Calculated properties

We ran transition-state theory on rev-vdW-DF2//r2SCAN+rVV10 on MoCl5 adsorbed on a full inhibitor layer of dichlorodimethylsilane (bound by SiMe2Cl2 + H* → SiC2H6Cl* + HCl; 3.6 per nm²), less one molecule per cell, on amorphous Al₂O₃ film surface with an areal OH density of 7.2/nm² (A = 1.11 nm² per cell) (remark: not checked against measurements; one patch of a glass that a learned potential made; the slab has a lower form; with estimated vibrations) and found that its decadic logarithm of the molecular desorption rate constant in s⁻¹ at 250 °C is 12.6.
We ran transition-state theory on optB88-vdW//r2SCAN+rVV10 on tetrakis(dimethylamido)hafnium adsorbed on a full inhibitor layer of bis(dimethylamino)dimethylsilane (bound by SiMe2(NMe2)2 + H* → SiC4H12N* + C2H7N; 2.3 per nm²) on hydroxylated m-ZrO₂(1̄11) with 4.5 bridging OH/nm² (A = 1.33 nm² per cell) (remark: not checked against measurements; the reference layer relaxed to a lower form; with estimated vibrations) and found that its decadic logarithm of the molecular desorption rate constant in s⁻¹ at 150 °C is 11.3 and its decadic logarithm of the molecular desorption rate constant in s⁻¹ at 250 °C is 12.8.
When PCl3 adsorbed on Si0.5Ge0.5(100)-(2×1), with one Cl on each dimer atom (1.22 nm² cell) is calculated with transition-state theory on optB88-vdW//r2SCAN+rVV10 (remark: not checked against measurements; one random arrangement of the alloy), the decadic logarithm of the molecular desorption rate constant in s⁻¹ at 150 °C is 12.5.
When benzaldehyde adsorbed on bare Cu(111) slab (A = 0.88 nm² per cell) is calculated with transition-state theory on rev-vdW-DF2//r2SCAN+rVV10 (remark: this method missed its lab check on desorption), the decadic logarithm of the molecular desorption rate constant in s⁻¹ at 150 °C is 12.6.
We ran transition-state theory on rev-vdW-DF2//r2SCAN+rVV10 on a full inhibitor layer of pyridine (bound by pyridine → pyridine*) on amorphous SiO₂ film surface with an areal OH density of 4.1/nm² (1.45 nm² periodic slab, molecular surface concentration 2.1 nm⁻²) (remark: r2SCAN+rVV10 missed its lab check on layers' densities and losses; one more molecule would fit; one patch of a glass that a learned potential made; the slab has a lower form; this layer may not form) and found that its decadic logarithm of the molecular desorption rate constant in s⁻¹ at 150 °C is 8.8, its decadic logarithm of the molecular desorption rate constant in s⁻¹ at 250 °C is 10.3, its decadic logarithm of the molecular desorption rate constant in s⁻¹ at 350 °C is 11.3 and its decadic logarithm of the molecular desorption rate constant in s⁻¹ at 450 °C is 12.1.
We ran transition-state theory on HSE06-D3(BJ)//r2SCAN+rVV10 on MoO2Cl2 adsorbed on a full inhibitor layer of (dimethylamino)trimethylsilane (bound by SiMe3(NMe2) + H* → SiC3H9* + C2H7N; 3.4 per nm²) on amorphous TiO₂ film surface with an areal OH density of 4.1/nm² (A = 1.46 nm² per cell) (remark: not checked against measurements; one patch of a glass that a learned potential made; with estimated vibrations) and found that its decadic logarithm of the molecular desorption rate constant in s⁻¹ at 250 °C is 11.9 and its decadic logarithm of the molecular desorption rate constant in s⁻¹ at 400 °C is 12.9.
When (cyclopentadienyl)tris(dimethylamido)hafnium adsorbed on a full inhibitor layer of ethanethiol (bound by EtSH → C2H5S* + ½ H2; 6.3 per nm²) on bare Ru(0001) slab (A = 1.57 nm² per cell) is calculated with transition-state theory on r2SCAN+rVV10 (remark: not checked against measurements; with estimated vibrations), the decadic logarithm of the molecular desorption rate constant in s⁻¹ at 150 °C is 11.8.
We ran transition-state theory on r2SCAN+rVV10 on MoCl5 adsorbed on a full inhibitor layer of octylphosphonic acid (bound by OctPO3H2 + NH2* → PC8H18O3* + NH3; 4.3 per nm²) on a-Si₃N₄ with 4.3 NH₂/nm² and 4.3 NH/nm² (A = 1.16 nm² per cell) (remark: not checked against measurements; one patch of a glass that a learned potential made; the slab has a lower form; with estimated vibrations) and found that its decadic logarithm of the molecular desorption rate constant in s⁻¹ at 250 °C is 12.7.
When (2,4-dimethylpentadienyl)(ethylcyclopentadienyl)ruthenium adsorbed on a full inhibitor layer of pyridine (bound by pyridine → C5H4N* + ½ H2; 4.5 per nm²), less one molecule per cell, on TiN (100), bare (A = 1.78 nm² per cell) is calculated with transition-state theory on r2SCAN+rVV10 (remark: not checked against measurements; its electronic state is in doubt; with estimated vibrations), the decadic logarithm of the molecular desorption rate constant in s⁻¹ at 150 °C is 12.1.
When tetrakis(dimethylamido)hafnium adsorbed on a full inhibitor layer of methoxytrimethylsilane (bound by SiMe3(OMe) → SiC4H11O* + ½ H2; 2.7 per nm²) on bare W(110) slab (A = 1.48 nm² per cell) is calculated with transition-state theory on optB88-vdW//r2SCAN+rVV10 (remark: not checked against measurements; with estimated vibrations), the decadic logarithm of the molecular desorption rate constant in s⁻¹ at 150 °C is 10.9 and the decadic logarithm of the molecular desorption rate constant in s⁻¹ at 250 °C is 12.5.
We ran transition-state theory on ωB97M-V//r2SCAN+rVV10 on methoxo(methyl)bis(methylcyclopentadienyl)hafnium adsorbed on Si(100)-(2×1), with one H on each dimer atom (1.18 nm² cell) (remark: not checked against measurements) and found that its decadic logarithm of the molecular desorption rate constant in s⁻¹ at 150 °C is 9.7, its decadic logarithm of the molecular desorption rate constant in s⁻¹ at 250 °C is 11.5 and its decadic logarithm of the molecular desorption rate constant in s⁻¹ at 350 °C is 12.6.
When tetrakis(dimethylamido)hafnium adsorbed on a full inhibitor layer of acetylacetone (enol) (bound by Hacac + OH* → C5H7O2* + H2O; 2.8 per nm²) on Cu₂O(100) with 5.6 bridging OH/nm² (model of native copper oxide) (A = 1.43 nm² per cell) is calculated with transition-state theory on optB88-vdW//r2SCAN+rVV10 (remark: not checked against measurements; with estimated vibrations), the decadic logarithm of the molecular desorption rate constant in s⁻¹ at 150 °C is 11.0 and the decadic logarithm of the molecular desorption rate constant in s⁻¹ at 250 °C is 12.5.
We ran transition-state theory on HSE06-D3(BJ)//r2SCAN+rVV10 on methoxo(methyl)bis(methylcyclopentadienyl)hafnium adsorbed on a full inhibitor layer of bis(dimethylamino)dimethylsilane (bound by SiMe2(NMe2)2 + H* → SiC4H12N* + C2H7N; 1.7 per nm²) on amorphous HfO₂ film surface with an areal OH density of 6.7/nm² (A = 1.19 nm² per cell) (remark: not checked against measurements; one patch of a glass that a learned potential made; with estimated vibrations) and found that its decadic logarithm of the molecular desorption rate constant in s⁻¹ at 150 °C is 10.1, its decadic logarithm of the molecular desorption rate constant in s⁻¹ at 250 °C is 11.7 and its decadic logarithm of the molecular desorption rate constant in s⁻¹ at 350 °C is 12.9.
We ran transition-state theory on optB88-vdW//r2SCAN+rVV10 on triethylaluminium adsorbed on a full inhibitor layer of butanethiol (bound by BuSH → C4H9S* + ½ H2; 5.9 per nm²), less one molecule per cell, on bare Mo(110) slab (A = 1.54 nm² per cell) (remark: not checked against measurements; with estimated vibrations) and found that its decadic logarithm of the molecular desorption rate constant in s⁻¹ at 150 °C is 9.4, its decadic logarithm of the molecular desorption rate constant in s⁻¹ at 250 °C is 11.0 and its decadic logarithm of the molecular desorption rate constant in s⁻¹ at 350 °C is 12.0.
We ran transition-state theory on optB88-vdW//r2SCAN+rVV10 on HfCl4 adsorbed on a full inhibitor layer of acetylacetone (enol) (bound by Hacac → C5H7O2* + H*; 2.6 per nm²) on bare C54 TiSi₂(001) surface (A = 1.57 nm² per cell) (remark: not checked against measurements; the slab has a lower form; with estimated vibrations) and found that its decadic logarithm of the molecular desorption rate constant in s⁻¹ at 150 °C is 12.0.